AlZr$_3$HfScN$_2$ (#156) was studied in GGA-PBE (remark: doubtful: it includes the strain energy of another functional's geometry), where its formation energy referenced to the P$\bar{6}$m2 phases of ScHf$_4$AlN$_2$ and ScZr$_4$AlN$_2$ equals -2.333 meV atom⁻¹.